Computed values

When TiCe2Ca3As6 (space group C2/m, #12) is calculated with r²SCAN, the formation energy per atom is -1.37 eV atom⁻¹.